Simulation summary

formula	space group	case	method	result
Si	Ia-3	-3% uniaxial strain along [110]	PBEsol	elastic strain energy 8.127 meV per atom; applied uniaxial stress (σ > 0 for tension) -4.545 GPa
LaSnO2Br	I4mm, No. 107	-	r2SCAN	ρ 5.824 g/cm³; average nearest-neighbor distance 2.501 Å; a 4.032 Å; cell parameter along the c axis 12.96 Å; average distance from the Sn site to its 4 nearest neighbors 2.285 Å